We ran SevenNet-l3i5 (machine-learned potential) on HfZrTi2Nb2N6 (space group Amm2) (remark: doubtful: the cell and its end members may not have kept one structure) and found that its mixing enthalpy with respect to I4mm ZrTiNbN₃ and I4mm HfTiNbN₃ is 0.045 meV per atom.